First-principles data

Crystal	Space group	System	Theory	Remark	Result
ordered Sn0.25Ge0.25Si0.5O2	No. 47	applied [100]–[001] shear of +0.75%	PBE0@PBE	-	calculated band gap 4.4 eV
ordered WS0.5Se1.5	-	ultrathin sheet, uniaxial ΔL/L_0 = +1.6% along the in-plane direction orthogonal to a shortest lattice vector	LDA	doubtful	electron affinity (EA) 4.2 eV